Calculated properties

Within rev-vdW-DF2, H transfer from adsorbed Ti(CH3)2 to the Si/Ti-terminated C54-TiSi2(131) surface (unit cell with a < b < c) to give Ti(CH2)(CH3)* and H* (remark: the barrier may be too low, as DFT didn't follow the whole path) is found to have a breaking C-H bond distance at the TS of 1.69 angstrom, a ν‡ (magnitude of the imaginary frequency, fixed slab) of 980 cm-1, a q_Bader(ads) at the TS of -0.15 e and a ZPE correction to the forward barrier of -0.15 eV.
Within HSE06 on r2SCAN geometries, an O atom (bonded to 3 In; 2.89 Å from the defect) at an O vacancy (charge +2; the missing O was bonded to 2 In and 1 Zn; nearest metals Zn at 1.9 Å, In at 2.2 Å, In at 2.3 Å, In at 3.2 Å and In at 3.5 Å) in amorphous In-Ga-Zn-O (In:Ga:Zn = 10:1:1) (remark: such values missed their lab check; a learned potential made the glass) is found to have a NQCC C_Q for ¹⁷O of 2.91 MHz.
Ni_i in monoclinic HfO2 (space group P2_1/c) (net magnetization 0 μB (q = 0), 1 μB (q = -1)) was studied in hybrid DFT (HSE06) (remark: one charge is never the lowest (negative U); from an extrapolated curve; such barriers missed their lab check, and real ones can be far lower), where its Marcus electron-capture barrier, q = 0 equals 0.12 eV.
A P_Si-P_Si pair in quartz (SiO2) (space group P3_221) (net magnetization 0 μB (q = +2), 1 μB (q = +1)) was studied in DFT (r2SCAN) (remark: one charge is never the lowest (negative U); the pair isn't bound at some charges; this method missed its lab check), where its (2+/+) double donor level above the valence band equals 3.74 eV and its (2+/+) double donor level below the conduction band equals 2.87 eV.
Cu_Hf in hafnon (HfSiO4) (charge -2, spin 1/2, about C2v symmetry, nucleus: Cu with 4 O at 2.06 to 2.11 Å, part of the defect and with the most spin) was studied in DD-PBE0 on HSE06 geometries, where its local spin population from Voronoi analysis equals 0.856 electrons.
Within DFT (PBEsol), Cr_i in 2H-AlN (defect charge +3, spin magnetic moment 3 μB) is found to have a Cr self-force constant along the softest principal axis of 18.9 eV/Å², an on-site force constant of Cr along the intermediate principal axis of 23.6 eV/Å² and a largest eigenvalue of the on-site force-constant matrix of Cr of 26.3 eV/Å².
gaseous WF2Cl2 (name: dichlorodifluorotungsten) was studied in binary-encounter-Bethe (BEB) theory on G0W0 levels//ωB97X-D3(BJ) (remark: not checked against measurements), where its maximum total electron-impact ionization cross section equals 13.6 Å² and its electron energy at which the ionization cross section peaks equals 81 eV.
the second transition state (TS2) of Ge–Si bond oxidation by H2O2 in water, Ge(SiH3)(OH)2–SiH3 SiGe model cluster (6 further explicit waters, etchant at 1 mol/L, multistep oxidation; at this point: H transfer) was studied in B3LYP-D4/C-PCM, where its Ge–Si(leaving group) distance equals 2.476 angstrom and its magnitude of the imaginary wavenumber equals 449 cm-1.